KIrTe$_2$ [P-3m1, no. 164]
functional: GAM
formation energy: -0.34 eV per atom

V2CrMo3Mn6 [I4mm], at 4.5 GPa
functional: MACE-MPA-0 (machine-learned potential)
volume: 12.4 Å³ per atom

Cs2AgCuTe2 [P-6m2, hexagonal]
functional: AM05
elastic Debye temperature: 176.9 K

WAu$_3$ [Pmmn, no. 59]
functional: HSE06
volume: 16.8 Å³ per atom

ordered Zr$_{0.5}$Ti$_{0.5}$Ir$_3$ [Fm-3m, no. 225], -0.8% uniaxial strain along [001]
functional: PBEsol
density of states within about 0.2 eV of the Fermi level: 0.719 states/eV per atom
energy relative to the unstrained cell: 0.807 meV/atom
uniaxial stress, positive in tension: -2.263 GPa

TiSe2 [R-3m]
functional: LDA
density of states within about 0.2 eV of the Fermi level: 0.312 states/eV per atom
mean Fermi velocity: 3.730 10⁵ m/s

TiNiAl [P6$_3$/mmc, no. 194], on the lattice of TiPdAl
functional: PET-OMat-S (machine-learned potential)
shear modulus (Hill average): 31.56 GPa
Young's modulus (Hill average): 83.83 GPa
elastic constant C11: 153.2 GPa
elastic constant C12: 66.72 GPa
elastic constant C13: 51.75 GPa
elastic constant C33: 103.4 GPa

LaCrCl$_2$F$_4$ [I4/mmm, no. 139], spins alternating (101) planes
functional: PBE0
remark: doubtful: it includes the strain energy of another functional's geometry
energy relative to the ferromagnetic start: -0.76 meV per Cr atom

Zr$_2$GeSb$_3$ [P-4m2, no. 115]
functional: LDA
remark: doubtful: it includes the strain energy of another functional's geometry
formation energy: -0.66 eV per atom

Zn2InSb2 [P-3m1]
functional: MACE-MPA-0 (machine-learned potential)
remark: without LO-TO splitting
highest zone-center phonon: 140 cm⁻¹

Zr$_3$SnN [Cmcm, no. 63], on the lattice of Ti3SnN
functional: HISS
calculated band gap: 0.00 eV

HfSTe [P-6m2, no. 187], on the lattice of ReSTe
functional: r²SCAN+rVV10
mean distance to the nearest neighbour: 2.683 Å
mean distance from the Hf site to its 6 nearest neighbours: 2.683 Å

Sc$_6$TeO$_4$ [C2/m, no. 12]
functional: PBEsol
remark: without LO-TO splitting
highest zone-center phonon: 394 cm⁻¹

CuFe$_2$Se$_4$ [C2/m, no. 12]
functional: PBEsol+SOC
remark: doubtful: the result may owe much to the strain of another method's geometry
magnetic moment: 0.56 μB per atom

LaCuSeSO$_8$ [P3m1, no. 156]
functional: r2SCAN
calculated smallest direct gap: 0.933 eV

NaGaCr2O8 [C2/m]
functional: HSE06
volume: 13.5 Å³ per atom

TaMn$_2$B [Cmcm, no. 63]
functional: PBEsol
volume: 10.7 Å³ per atom

Ni$_2$Al$_3$ [I4/mmm, no. 139], -1.2% uniaxial strain along [100]
functional: PET-OMat-S (machine-learned potential)
energy relative to the unstrained cell: 0.246 meV/atom
uniaxial stress, positive in tension: -0.510 GPa

LuCu$_2$O$_4$ [I4$_1$/a, no. 88], +2% uniaxial strain along [001]
functional: SevenNet-l3i5 (machine-learned potential)
energy relative to the unstrained cell: 3.719 meV/atom
uniaxial stress, positive in tension: 5.540 GPa

BaPt$_2$B$_2$ [I4/mmm, no. 139]
functional: LDA
density of states within about 0.2 eV of the Fermi level: 0.297 states/eV per atom

Ag$_4$ScGaB$_2$S$_8$ [C2, no. 5]
functional: MACE-MPA-0 (machine-learned potential)
bulk modulus: 66 GPa

K2NiF4-type Ba$_2$SnO$_4$
functional: HSE06
calculated smallest direct gap: 4.808 eV
shear modulus (Hill average): 56.67 GPa
Young's modulus (Hill average): 144.9 GPa
elastic constant C11: 196.8 GPa
elastic constant C12: 55.08 GPa
elastic constant C13: 71.61 GPa

NbMoWPt$_2$Si$_6$ [P1, no. 1]
functional: optB88-vdW
remark: doubtful: the average over energy may be far from the value at the Fermi level itself, and can even change the other way
density of states within about 0.4 eV of the Fermi level: 0.468 states/eV per atom

PbIn$_2$SnO$_6$ [R-3, no. 148], at 3 GPa
functional: GLLB-SC
remark: doubtful
hole mass (harmonic mean over directions): 1.478 m_e